compound  space group  theory  result
tetragonal LuHfTe  I4/mmm  r2SCAN+rVV10  ρ 11.51 g cm⁻³; formation energy ΔE_cp relative to the most competing phases 145 meV/atom; cohesive energy per atom 5.33 eV atom⁻¹; DOS at E_F 0.51 per eV per atom
rhombohedral MgInPTe  R3m  HSEsol  V/N 28.5 Å3/atom
GeRuO4  I41md  r2SCAN  heat of formation -1.50 eV atom⁻¹
MnNb2S4  Cc  r2SCAN+rVV10  heat of formation -1.31 eV atom⁻¹